* AgBaGaSn<sub>2</sub> (I-4m2, no. 119): r²SCAN resistivity times mean free path along worst axis 43.0 ×10⁻¹⁶ Ω m²